DFT results

Ba5ZnGa2 (space group I4/mcm) was studied in r²SCAN, where its local magnetic moment on Zn equals -0.34 μB.
Within HSE, KC6HO4Cl2·2H2O (space group P21/c) is found to have a computed E_gap of 2.25 eV.
Hg4Te2SeS (space group I-42m) was studied in r2SCAN+rVV10, where its electron occupation of the 4p subshell per selenium atom equals 5.0, its selenium 4p band centre (filled states only, Fermi level at zero) equals -2.67 eV, its electron occupation of the 3p subshell per sulfur atom equals 5.0 and its sulfur 3p band centre (filled states only, Fermi level at zero) equals -3.13 eV.
Bi4As3Te (space group Pm) was studied in r2SCAN+rVV10, where its density of states at the Fermi level equals 0.39 per eV per atom.
La3Pt3Bi4 (space group I-43d) was studied in r2SCAN+rVV10, where its average Bader charge of La equals 1.56 e, its average Bader charge of Pt equals -1.25 e and its average Bader charge of Bi equals -0.24 e.
K3TaS4 (space group Pnma) was studied in HSE, where its computed E_gap equals 3.73 eV.
Within r2SCAN+rVV10, C26H10F2N4Se2 (space group P-1) is found to have a C45 of 3.0 GPa, a C46 of -1.5 GPa and a C56 of -1.4 GPa.
Within r2SCAN+rVV10, Sc4Bi3Te (space group Cmmm) (remark: metallic, and in good metals electrons carry most of the heat) is found to have a κ_e at 300 K (Wiedemann–Franz, r2SCAN) of 29 W m-1 K-1, a Pugh's ratio B/G of 1.69, a longitudinal acoustic velocity of 4.03 km s⁻¹, a transverse speed of sound of 2.32 km s⁻¹, an average sound velocity of 2.58 km s⁻¹, a Debye temperature θ_D of 258 K and a minimal lattice thermal conductivity (k_min) of 0.54 W m-1 K-1.
Within r²SCAN, Sc2InAl (space group Cmmm) is found to have a density of states at the Fermi level of 0.54 per eV per atom.
Within r²SCAN, LuInO3 (space group P63cm) is found to have a Pugh's ratio B/G of 2.54, a longitudinal acoustic velocity of 5.53 km s⁻¹, a transverse speed of sound of 2.81 km s⁻¹, an average sound velocity of 3.15 km s⁻¹, a Debye temperature θ_D of 393 K and a minimal lattice thermal conductivity (k_min) of 1.1 W m-1 K-1.
Mg3Au12In (space group P4/mmm) was studied in r²SCAN, where its minimum Au–Au interatomic distance equals 2.89 angstrom, its minimum Mg–Au interatomic distance equals 2.89 angstrom and its minimum Au–In interatomic distance equals 2.92 angstrom.
Within r²SCAN, CaNiGeN (space group P4/nmm) is found to have a C11 of 169 GPa, a C12 of 80.2 GPa, a C13 of 79.1 GPa, a C33 of 247 GPa, a C44 of 45.3 GPa and a C66 of 76.2 GPa.
Within r²SCAN, La2Rh4Sn3Sb (space group P-4m2) is found to have a ρ × λ (worst axis) of 44.6 ×10⁻¹⁶ Ω m².
Within r2SCAN+U+rVV10, CoPdBr4 (space group C2/c) is found to have a m_e* at 6° from a of 0.68 mₑ, an electron effective mass along [010] of 2.3 mₑ and an electron effective mass in a direction tilted 6 degrees from the perpendicular to the ab plane of 5.0 mₑ.
Hg2CdS3 (space group Cc) was studied in HSE, where its computed smallest direct band-gap energy E_g,dir equals 0.95 eV, its bandgap calculated with spin–orbit coupling (SOC) equals 0.94 eV and its computed minimum direct band gap with spin-orbit coupling equals 0.94 eV.
Within r2SCAN+rVV10, Pd(NO3)2 (palladium dinitrate) (space group P21/c) is found to have a hole band mass in a direction inclined at 2° to [001] of 2.3 mₑ, an effective mass of holes in the b direction of 4.2 mₑ and a hole effective mass at 2° from the normal to the bc plane of 39 mₑ.
Within r2SCAN+rVV10, Sr2In3Bi3 (space group Pmmm) is found to have a minimum In–In interatomic distance of 3.32 angstrom, a minimum In–Bi interatomic distance of 3.41 angstrom, a minimum Sr–Bi interatomic distance of 3.44 angstrom and a minimum Bi–Bi interatomic distance of 3.49 angstrom.
Pd3BiSb2 (space group Cmcm) was studied in r²SCAN, where its EFG V_zz (Bi) equals 13.1 ×10²¹ V/m², its quadrupole asymmetry parameter for bismuth equals 0.64, its absolute value of the nuclear quadrupole coupling constant of bismuth equals 133 MHz, its maximum bismuth nuclear quadrupole resonance (NQR) frequency equals 21.5 MHz, its EFG V_zz (Sb) equals 3.46 ×10²¹ V/m² and its quadrupole asymmetry parameter for antimony equals 0.36.
Within r2SCAN + SOC, MoH5C9O3F3 (space group P1) is found to have a spin splitting of the valence band of 1 meV and a CB spin splitting of 1 meV.
Rb5Au4 (space group P21/c) was studied in r²SCAN, where its electron occupation of the 4p subshell per rubidium atom equals 6.0, its rubidium 4p band centre (filled states only, Fermi level at zero) equals -12.93 eV, its electron occupation of the 5d subshell per gold atom equals 9.9 and its gold 5d band centre (filled states only, Fermi level at zero) equals -4.02 eV.
Within r²SCAN, Y5Al2 (space group Ibam) is found to have an avg. Bader vol. (Y) of 22.5 Å³ and an avg. Bader vol. (Al) of 42.1 Å³.
La3Ga4Si4 (space group C2/m) was studied in r²SCAN, where its reflectance dip wavelength equals 480 nm and its reflectivity at the dip equals 52 %.
RbAuTe (space group P63/mmc) was studied in r2SCAN+rVV10, where its shear modulus equals 17.7 GPa, its tensile modulus equals 45.2 GPa, its Poisson ratio equals 0.28, its mass density equals 6.92 g/cm³, its bulk modulus equals 27.9 GPa and its universal elastic anisotropy index equals 0.95.
Sr3Ga3NbSi2O14 (SNGS) (space group P321) was studied in HSE, where its computed E_gap equals 5.35 eV.